At the r2SCAN level, SrNi in Cmcm, orthorhombic shows a states at the Fermi level per eV per atom of its element (Sr 4d) of 0.30 and a states at the Fermi level per eV per atom of its element (Ni 3d) of 0.56.
According to r2SCAN+rVV10, SrPa2Cl11 in I4/mcm has a states at the Fermi level per eV per atom of its element (Sr 4d) of 0.00, a states at the Fermi level per eV per atom of its element (Pa 6d) of 0.007, a states at the Fermi level per eV per atom of its element (Pa 5f) of 5.55 and a states at the Fermi level per eV per atom of its element (Cl 3p) of 0.001.
According to r2SCAN, ZrMo4 in I4/m has a states at the Fermi level per eV per atom of its element (Zr 4d) of 0.43 and a states at the Fermi level per eV per atom of its element (Mo 4d) of 0.44.
At the r2SCAN+rVV10 level, V2WSe6 in C2/m shows a states at the Fermi level per eV per atom of its element (V 3d) of 0.55, a states at the Fermi level per eV per atom of its element (W 5d) of 0.33 and a states at the Fermi level per eV per atom of its element (Se 4p) of 0.13.
According to r2SCAN, La5Pb3P in P63/mcm has a states at the Fermi level per eV per atom of its element (La 5d) of 0.22, a states at the Fermi level per eV per atom of its element (La 4f) of 0.012, a states at the Fermi level per eV per atom of its element (Pb 6s) of 0.003, a states at the Fermi level per eV per atom of its element (Pb 6p) of 0.059 and a states at the Fermi level per eV per atom of its element (P 3p) of 0.018.
According to r2SCAN, Sc5Ni4Ru in P4/mmm, tetragonal has a states at the Fermi level per eV per atom of its element (Sc 3d) of 0.46, a states at the Fermi level per eV per atom of its element (Ni 3d) of 0.48 and a states at the Fermi level per eV per atom of its element (Ru 4d) of 0.22.
At the r2SCAN level, Zr2MoGe6 in C222, orthorhombic shows a states at the Fermi level per eV per atom of its element (Zr 4d) of 0.40, a states at the Fermi level per eV per atom of its element (Mo 4d) of 0.63, a states at the Fermi level per eV per atom of its element (Ge 4s) of 0.016 and a states at the Fermi level per eV per atom of its element (Ge 4p) of 0.095.
According to r2SCAN, YHf2In4 in I4/mmm has a states at the Fermi level per eV per atom of its element (Y 4d) of 0.52, a states at the Fermi level per eV per atom of its element (Hf 5d) of 0.83, a states at the Fermi level per eV per atom of its element (In 5s) of 0.015 and a states at the Fermi level per eV per atom of its element (In 5p) of 0.16.